Computed values

tetragonal AsCa2H in P4/nmm, (100) face, film 8.7 angstroms in thickness | SCAN+rVV10 | ionization energy: 3.13 eV
hexagonal FLaS in P-6m2 | DFT-HSE06 | lattice constant a: 4.127 Å | lattice constant c: 4.023 Å | density: 5.315 g/cm³ | mean distance to the nearest neighbour: 2.628 Å | shortest distance between two atoms: 2.383 Å; vs experimental value: FLaS (tetragonal PbFCl type, P4/nmm): density 5.581 g/cm³ (X-ray density)